DFT results

r2SCAN meta-GGA run on Rh2YbSi2 (I4/mmm) finished: absorption of a small sphere in water (400 to 700 nm) = 22 μm²/μm³, absorption of a small sphere in water (700 to 1350 nm) = 5.3 μm²/μm³
r2SCAN meta-GGA run on CuPt2Ni9 (P4/mmm) (remark: metallic, and in good metals electrons carry most of the heat) finished: bulk over shear modulus = 2.27, longitudinal sound speed = 5.39 km/s, transverse sound speed = 2.84 km/s, mean sound speed = 3.17 km/s, Debye temperature = 418 K, minimum lattice thermal conductivity = 1.2 W/(m K)